{"compound": "(111) face of bare platinum", "system": "ordered monolayer of the alkyne C6H10 (R-C≡CH → RCC* + ½ H2, R = butyl), 1-molecule cell, 5 molecules/nm²", "method": "BEEF-vdW on rev-vdW-DF2 geometries", "remark": "not checked against measurements", "reaction energy per molecule (from the uncoated surface and the gas, negative if favourable) [eV]": -0.80, "work function of the uncoated surface [eV]": 5.92}